Calculated properties

Compound, Case, Functional, Bader charge of Cu (ground state) [e], "Bader charge of Cu (with the core hole, counting its charge) [e]"
clean Cu(111) surface, "surface Cu atom (bonded to 9 Cu, and to Br of the adsorbate; level with the adsorbate-free surface's top heavy atom; one of 4 alike) beside intact adsorbed HfBr4, adsorbed at an areal density of 1.14/nm²", r²SCAN on r²SCAN+rVV10 geometries, 0.05, 0.55